Calculated properties

When a full inhibitor layer of butanethiol (bound by BuSH + OH* → C4H9S* + H2O) on amorphous TiO2 with 4.1 OH per nm² (1.46 nm² cell, 2.7 molecules per nm²) is calculated with HSE06-D3(BJ)//r2SCAN+rVV10 (remark: r2SCAN+rVV10 missed its lab check on layers' densities and losses; one patch of a glass that a learned potential made; the full layer is unfavourable at 200 °C and 100 Pa), the average energy change of the reaction per molecule is -0.17 eV and the ΔE_rxn for re-adsorbing the most weakly bound molecule is -0.04 eV.